Calculated properties

Crystal; Case; Method; Remark; Result
surface reaction Ir(CH2CHCH2)3* + H* ⟶ Ir(CH2CHCH2)2* + CH3CHCH2* on the Ir(100) slab; -; r²SCAN+rVV10//rev-vdW-DF2; this method puts whole depositions too far uphill; reaction energy for separately adsorbed reactants and products -3.80 eV
gaseous NbCl4(OtBu); name: (tert-butoxo)tetrachloroniobium; binary-encounter-Bethe (BEB) theory on G0W0 levels//ωB97X-D3(BJ); not checked against measurements; "peak electron-impact total ionization cross section (TICS) 31.0 Å²; electron energy at the ionization cross section maximum 72 eV"